Ca2TaWO6 in R3 / r²SCAN+U / ω$_{max}$: 808 cm⁻¹ / highest LO phonon frequency at Γ: 807 cm⁻¹ / DOS-weighted average phonon frequency ω$_{av}$: 327 cm⁻¹ / Debye temp. (from avg. phonon frequency): 628 K / maximum phonon gap width Δω$_{max}$: 77 cm⁻¹ / ZPVE: 60.9 meV per atom
americium oxybromide in P4/nmm / r²SCAN+rVV10 (remark: may be too low, without LO-TO splitting) / ω$_{max}$: 498 cm⁻¹
kyanite-type Al$_{2}$GeO$_{5}$ / r2SCAN meta-GGA / ω$_{max}$: 934 cm⁻¹ / highest LO phonon frequency at Γ: 934 cm⁻¹ / DOS-weighted average phonon frequency ω$_{av}$: 479 cm⁻¹ / Debye temp. (from avg. phonon frequency): 919 K / maximum phonon gap width Δω$_{max}$: 0 cm⁻¹ / ZPVE: 89.1 meV per atom
V$_{4}$MgO$_{10}$ in P$\bar{1}$ / r²SCAN+U / ω$_{max}$: 977 cm⁻¹ / highest LO phonon frequency at Γ: 977 cm⁻¹ / DOS-weighted average phonon frequency ω$_{av}$: 416 cm⁻¹ / Debye temp. (from avg. phonon frequency): 798 K / maximum phonon gap width Δω$_{max}$: 139 cm⁻¹ / ZPVE: 77.4 meV per atom
PdLa$_{2}$CaO$_{6}$ in P2$_{1}$/c / r2SCAN meta-GGA / ω$_{max}$: 647 cm⁻¹ / highest LO phonon frequency at Γ: 647 cm⁻¹ / DOS-weighted average phonon frequency ω$_{av}$: 310 cm⁻¹ / Debye temp. (from avg. phonon frequency): 595 K / maximum phonon gap width Δω$_{max}$: 47 cm⁻¹ / ZPVE: 57.7 meV per atom
ZrPbS$_{3}$ in Pnma / r2SCAN meta-GGA / ω$_{max}$: 339 cm⁻¹ / highest LO phonon frequency at Γ: 339 cm⁻¹ / DOS-weighted average phonon frequency ω$_{av}$: 180 cm⁻¹ / Debye temp. (from avg. phonon frequency): 345 K / maximum phonon gap width Δω$_{max}$: 0 cm⁻¹ / ZPVE: 33.4 meV per atom
YCuO3 in P63cm / r2SCAN meta-GGA (remark: has imaginary modes; may be too low, without LO-TO splitting) / ω$_{max}$: 750 cm⁻¹
AuPdF$_{6}$ in P$\bar{1}$ / r²SCAN+rVV10 / ω$_{max}$: 627 cm⁻¹ / highest LO phonon frequency at Γ: 627 cm⁻¹ / DOS-weighted average phonon frequency ω$_{av}$: 277 cm⁻¹ / Debye temp. (from avg. phonon frequency): 531 K / maximum phonon gap width Δω$_{max}$: 65 cm⁻¹ / ZPVE: 51.5 meV per atom